YAl3N4 (Cm), W on Y's site, an ordered alloy; hybrid DFT (HSE06); zero-phonon line for electron capture in charge state +3: 2.11 eV; reorganization energy for electron capture by the q = +3 defect: 0.71 eV; mean phonon energy Eph for capture of an electron by the +3 charge state: 97 meV; lower-bound estimate of the Huang–Rhys parameter S for electron trapping in charge state +3: 7.3; classical electron capture barrier for charge state +3: 0.69 eV; Eem (radiative e⁻ capture, initial charge +3): 1.40 eV
amorphous TiO₂ with 4.1 OH/nm², reaction O-H* + MoO2Cl2 → O-MoOCl2(OH)*, 1.46 nm² surface unit cell, gas-phase pressure of 10 Pa; transition-state theory on rev-vdW-DF2//r2SCAN+rVV10 (remark: this method missed its lab check on sticking probabilities; a lower path may exist; one patch of a glass that a learned potential made; with estimated vibrations); decadic logarithm of the rate coefficient in s⁻¹ for reaction out of the adsorbed state at 250 °C: 2.6
densified amorphous SiO2, one NH3 molecule, at one cell's lowest site, centred 2.07 Å from the nearest atom of the undisturbed glass, closest contact H to O 1.91 Å; rev-vdW-DF2 on r2SCAN+rVV10 geometries (remark: not checked against measurements; the glass is a bond-switching model); ΔE_sol (free gas → dissolved state, negative if exothermic): -0.66 eV
TiN(111), with a full layer of O in the places of the next N, and H on one O in three versus methylated amorphous SiO2 (a model of SiOCH), with 2.8 Si-CH3 and 1.4 OH per nm², initial uptake of bis(ethylcyclopentadienyl)ruthenium with no inhibitor, precursor at 10 Pa; transition-state theory on r2SCAN+rVV10 (no better than guessing on published processes) (remark: this method missed its lab check on sticking probabilities; first steps on ideal surfaces, not a film's selectivity; one patch of a glass that a learned potential made; the slab may have a lower form; this approach missed its lab check on selectivity; uptake on SiOCH may be too high; uptake on oxidised TiN is rough); lg of the uptake rate on surface-oxidised TiN relative to that on SiOCH, at 250 °C: 4.3; lg of the uptake rate on surface-oxidised TiN relative to that on SiOCH, at 350 °C: 2.8
gaseous La(iPrCp)⁻, doublet, anion of: (isopropylcyclopentadienyl)lanthanum; r2SCAN-D4//ωB97X-D3(BJ); ΔEel(doublet → quartet): 0.30 eV
polar orthorhombic (Pca21) HfO2, (111) film at -1% biaxial strain, single domain, axis 1 the long one and 3 along the polarization as counted from fluorite; DFT (r2SCAN) (remark: not checked against measurements); piezoelectric stress coefficient e33: -1.38 C/m2; piezoelectric stress coefficient e31: -1.53 C/m2; piezoelectric stress coefficient e32: -1.45 C/m2; piezoelectric stress coefficient e15: -0.22 C/m2; piezoelectric stress coefficient e24: 0.66 C/m2
decomposition of TiCl₂* into TiCl* and Cl* over Si/Ti-terminated TiSi₂(131) in the C54 phase (lattice constants ordered a < b < c); rev-vdW-DF2 (remark: this method missed its lab check; the saddle has no imaginary mode on a rigid slab); energy barrier for the surface reaction from the adsorbed initial state: 1.15 eV
rock salt GaN with Mg on 4.17% of the cation sites and Si on 4.17% of the cation sites, stress-free, one quasi-random Ga44Mg2Si2N48 cell; r2SCAN+rVV10; mean Bader net atomic charge on gallium: 1.76 e; mean Bader net atomic charge on silicon: 3.10 e; mean Bader net atomic charge on magnesium: 1.72 e; mean Bader net atomic charge on nitrogen: -1.81 e
CF₃ on clean Mo(110), not dissociated, surface concentration 0.89E14 cm-2; r2SCAN+rVV10; surface deformation energy: 0.07 eV; distortion energy of the adsorbate, E_dist,ads: 0.86 eV; adsorbate-slab interaction energy, excluding deformation energies: -3.55 eV; adsorption energy contribution from nonlocal vdW correlation: -0.26 eV; change in vibrational zero-point energy (ZPE) due to adsorption: 0.00 eV; maximum harmonic frequency of the adsorbate: 1117 cm-1
amorphous In-Ga-Zn oxide (In:Ga:Zn = 5:1:3), O atom (bonded to 3 In at 2.04 to 2.13 Å), defect-free, quenched sample 2; HSE06 on r2SCAN geometries (remark: such values missed their lab check; a learned potential made the glass); ¹⁷O quadrupolar coupling constant C_Q: 5.19 MHz
alpha-Al2O3 (R-3c), interstitial O, charge +2, spin 1, about C1 symmetry, nucleus: Al with 6 O at 1.77 to 1.94 Å, 1.87 Å from the atom with the most spin; r2SCAN on HSE06 geometries (remark: a lower, rearranged state exists; the ground state is unsure); net unpaired spin inside the atomic Voronoi polyhedron: 0.000 electrons
one bromine atom on defect-free free-standing single-layer hexagonal BN; r2SCAN+rVV10 (remark: r2SCAN+rVV10 missed the one such barrier measured; bonds of the sheet break open; the atom probably desorbs more easily than it passes); barrier height for translocation through the sheet starting from where it lands: 10.59 eV